First-principles data

## copper (#225), (100) cleavage through a layer of substitutional S on Cu sites, Γ_S = 3.92 nm⁻² (1 per 4 primitive 2D cells), cell charge q = 0, cleaved between atomic planes spaced by 1.79 Å
PBEsol on rescaled r2SCAN geometries results
remark: not checked against measurements
change in the rigid work of separation per S atom (from the pure crystal's): -1.24 eV
peak traction (in rigid separation, estimated at r2SCAN's peak opening): 19.4 GPa
relative change in the peak traction (from the pure crystal's, estimated at r2SCAN's peak opening): -22.3 %

## aluminium nitride (#186), (10-10) cleavage through a layer of substitutional S on N sites, wurtzite-type, 1 S per 4 planar primitive cells (1.62 at./nm²), electrically neutral cell, fracture through the 1.79 Å gap between atomic planes, Al and N in the outermost layer of each face
r2SCAN+rVV10 on r2SCAN geometries results
remark: not checked against measurements
change in the rigid work of separation per S atom (from the pure crystal's): -3.64 eV
peak traction (in rigid separation, estimated at r2SCAN's peak opening): 41.1 GPa
relative change in the peak traction (from the pure crystal's, estimated at r2SCAN's peak opening): -9.3 %